First-principles data

compound; system; method; remark; O K-edge onset energy relative to that of the same atom in the defect-free cell [eV]; O K-edge XAS spectral centroid relative to that of the same atom in the absence of the defect [eV]
amorphous InGaZnO4; "O atom (neighbours Ga at 1.92 Å (which has 5 O), Zn at 1.92 Å (3 O), Zn at 1.97 Å (4 O); 3.32 Å from the defect) at an O vacancy (charge 0; the missing O was bonded to 1 In, 1 Ga and 2 Zn; nearest metals Ga at 1.8 Å, In at 2.3 Å, Zn at 2.5 Å, Zn at 2.5 Å and Zn at 3.2 Å)"; LAK with a full core hole on r2SCAN geometries; "such values missed their lab check; a learned potential made the glass"; -0.03; -0.18